DFT results

[TASK on r²SCAN geometries] GaN (P63mc) with Ti on 2.78% of the Ga sites (1.2×10²¹ cm⁻³), periodic array of neutral dopants, at the undoped r2SCAN lattice, site symmetry m, no spin-orbit coupling (remark: not checked against measurements; another form is close in energy, and other methods may prefer it; dopant states pin the Fermi level, so the carrier count is an estimate): mean energy of the lowest Ti d majority-channel level in the conduction band above the VB edge = 3.34 eV, onset of the lowest majority-spin Ti d-derived states in the conduction band above the VBM = 3.29 eV, E_top(lowest majority-spin Ti d, CB) − E_VBM = 3.39 eV, electron filling of the lowest-lying majority-spin titanium d level within the conduction band = 94 %, Ti weight of the lowest majority-spin Ti d level in the conduction band = 83 %
[DD-PBE0 on HSE06 geometries] wurtzite ZnO (space group P63mc), Cu on Zn's site next to N on O's site, charge +3, spin 1/2, about Cs symmetry, nucleus: O with 4 Zn at 1.89 to 1.99 Å, 4.05 Å from the atom with the most spin (remark: may be spin-contaminated): a_iso(¹⁷O) = -1.78 MHz, electron–nuclear dipolar coupling constant T for ¹⁷O (A∥ = A_iso + 2T) = -0.85 MHz, ¹⁷O CQ = -1.12 MHz, site spin magnetisation (Voronoi-cell integration) = 0.004 electrons
[HSE06] monoclinic ZrO2 (space group P21/c), Al on Zr's site next to N on O's site, charge +3, spin 1/2, on the O site with 3 Zr at a mean 2.09 Å, about C1 symmetry, nucleus: O with 1 N at 1.35 Å and 2 Zr at 2.19 to 2.31 Å, 1.35 Å from the atom with the most spin: p-projected spin magnetization within the atom's PAW sphere = 0.078 electrons
[r²SCAN ΔSCF on r²SCAN+rVV10 geometries] α-cristobalite SiO2(101) surface with 2.4 OSi(CH3)3 and 2.4 OH groups per nm², Cl atom (bonded to Sn; Cl-Sn 2.34 Å) of intact adsorbed SnCl4, areal coverage of 0.61 per square nanometer (remark: its lab check passed, but had no case like this; one of several forms of this termination): Cl 2p3/2 BE (vs. E_vac of the adsorbate-free surface, one-point calibration to experiment) = 204.06 eV
[RPBE on r²SCAN+rVV10 geometries] a shorted capacitor of polar (Pca21) Hf0.5Zr0.5O2 (111) between Ru(0001) electrodes, 6 cation planes thick, ordered alloy, hcp Ru strained to fit the film, abrupt single-domain model, polarization counted from cubic fluorite, with Zn in place of all the outermost cations and 1 O removed for each outermost cation at its top interface (remark: not checked against measurements; such voltages were far off in lab checks, mostly with the wrong sign): built-in bias Vbi (TE minus BE electron barrier, D = 0) = 0.86 V
[r²SCAN+rVV10] a free-standing (110) film of 10 cation layers cut from rock salt (Fm-3m) GaN, 2×2 cell, with 3 H2O taken up on each face per 50 Å² cell (remark: not checked against measurements; the film's outer layers changed phase): average metal–NH2 bond length of surface μ_2-NH2 = 1.98 Å, Bader group charge averaged over surface NH2 species with 2-fold cation coordination = -0.51 e, mean cation–O bond length for 2-coordinate O at the surface = 1.81 Å, average Bader charge of 2-fold coordinated surface O = -1.29 e, mean cation–O bond length for 4-coordinate O at the surface = 2.01 Å, average Bader charge of 4-fold coordinated surface O = -1.32 e
[LAK on r²SCAN geometries] non-crystalline In-Ga oxide of metal composition In:Ga = 1:5, Ga atom (bonded to 4 O; 3.67 Å from the defect) at an O vacancy holding two H (charge +2; as one H on metal and a hydroxyl; the missing O was bonded to 1 In and 2 Ga; nearest metals Ga at 1.8 Å, Ga at 1.9 Å, In at 2.5 Å, Ga at 3.2 Å and Ga at 3.6 Å) (remark: such values missed their lab check; a learned potential made the glass; the sign means little, as η is near 1): ⁷¹Ga quadrupolar coupling constant C_Q = -11.1 MHz
[DD-PBE0 on HSE06 geometries] m-hafnium(IV) oxide, Nb-Zr pair (Nb_Hf–Zr_Hf), charge 0, spin 1/2, about C1 symmetry, nucleus: Hf with 7 O at 2.05 to 2.25 Å, 3.45 Å from the atom with the most spin (remark: hardly checked against measurements for such a metal; the isotropic part lacks core polarization): isotropic hyperfine coupling constant of ¹⁷⁷Hf = 7.27 MHz, ¹⁷⁷Hf dipolar HFC A_dip (A∥ = A_iso + 2A_dip) = -0.16 MHz
[HSE06-D3//r²SCAN+rVV10] acetic acid adsorbed on 4H-SiC(000-1), with one H on each top C atom, undissociated, 1.02 molecules/nm² (remark: not checked against measurements): adsorption energy, defined as E(adsorbate/surface) − E(surface) − E(free adsorbate) = -0.32 eV
[HSE06] interstitial C near the interface of Al2O3 on 4H-SiC(0001), 4.4 Å into the 4H-SiC from interface 1, the Si face, (0001), of 4H-SiC against Al2O3, bonded to 1 C + 2 Si at charge +2, bonded to 1 C + 3 Si at charge -2 (remark: one site in one model; shallow levels aren't counted): lowest-formation-energy charge state with the Fermi level at the valence band edge of 4H-SiC = 2 e, q(EF = EC), 4H-SiC = -2 e
[r²SCAN+rVV10] Si(100)-(2×1), with one H on each dimer atom, reaction Si-H* + FeCp2 → Si-Fe(C5H5)* + CpH (ligand exchange on a hydrogen-ended surface), 1.18 nm² cell (remark: not checked against measurements; a spin crossing wasn't calculated; its electronic state is in doubt): overall activation energy, largest rise from any state to a later one, with desorption included = 2.20 eV
[HSE06-D3(BJ)//r²SCAN+rVV10] hydroxylated α-Al2O3 (0001) with a bridging OH density of 15.3 nm⁻², reaction O-H* + (O)2Zr(C5H5)(NMe2)* → (O)3Zr(C5H5)* + HNMe2 (later ligand exchange; following O-H* + ZrCp(NMe2)3 → O-Zr(C5H5)(NMe2)2* + HNMe2 and then O-H* + O-Zr(C5H5)(NMe2)2* → (O)2Zr(C5H5)(NMe2)* + HNMe2; the grafted Zr is bonded to three O of the surface), cell area 1.37 nm² (remark: the proton has already passed before the step; the starting fragment isn't quite the equation's): calculated energy gap of the unreacted thin slab including surface states = 5.09 eV, highest occupied level of the slab relative to the vacuum level before the reaction = -5.95 eV, E_LUMO − E_vac of the slab before reaction = -0.86 eV, calculated post-reaction bandgap of the thin slab with surface states included and any volatile product desorbed = 5.49 eV, position of the slab's highest filled level on the vacuum scale following the reaction and release of any volatile product = -6.47 eV, E_LUMO − E_vac of the slab after reaction, with any gaseous byproduct removed = -0.98 eV
[r2SCAN] a-InGaZnO (In:Ga:Zn = 3:2:1), O atom (bonded to 1 In, 1 Ga and 1 Zn; 1.67 Å from the defect) at interstitial H (charge +1; as a hydroxyl; nearest metals Ga at 2.2 Å, Ga at 2.4 Å, Zn at 2.5 Å, In at 3.0 Å and In at 3.0 Å) (remark: not checked against measurements; a learned potential made the glass; without the cell's charged background, about 0.2 eV higher per unit of positive charge; with the core hole its sign may differ): ΔEB(O 1s, initial state) with respect to the pristine-film O average = 0.12 eV, O 1s binding energy shift without final-state effects, relative to the same atom in the absence of the defect = 0.32 eV
[r²SCAN+rVV10 with HSE06 band edges] GaAlSb2 (space group P-4m2), vanadium (V, which isn't a vacancy) on Al's site, an ordered alloy (remark: a charge may not be stable; a further charge may be stable; this method missed its lab check): highest stable charge q = 0.00 e, lowest stable defect charge state = -1 e
[transition-state theory on HSE06-D3(BJ)//r²SCAN+rVV10 with a ωB97M-V cluster correction] (111) surface of germanium with every outermost atom terminated by a single hydrogen atom, etch step (*Ge)SiBr3 + HCl(g) → *GeH + SiBr3Cl(g) (HCl breaking the last Si-Ge back bond), cell area 1.25 nm² (remark: r2SCAN+rVV10 missed its lab check on barriers): common logarithm of the rate in s⁻¹ per empty site for crossing the barrier from the gas at 1 Torr and 25 °C = -33.4, common logarithm of the rate in s⁻¹ per empty site for crossing the barrier from the gas at 1 Torr and 250 °C = -17.9, common logarithm of the rate in s⁻¹ per empty site for crossing the barrier from the gas at 1 Torr and 600 °C = -9.5, base-10 logarithm of the first-order rate constant in s⁻¹ for reaction of the adsorbed reactant at 25 °C = -28.4, base-10 logarithm of the first-order rate constant in s⁻¹ for reaction of the adsorbed reactant at 250 °C = -11.6
[r2SCAN] interstitial hydrogen close to the interface between Al2O3 and Al0.25Ga0.75N(0001), 5.1 Å into amorphous Al2O3 from interface 1, Ga face (0001) of Al0.25Ga0.75N against Al2O3, bonded to 1 O at charge +1 and to 2 Al at charge -1 (remark: one site in one model; the H stays a proton, with its electrons on the stack's own atoms; its depth differs with its charge; the same calculation in HSE06 missed its lab check): disproportionation energy U_eff for 2 D^q → D^(q+1) + D^(q−1), q = 0 = -3.29 eV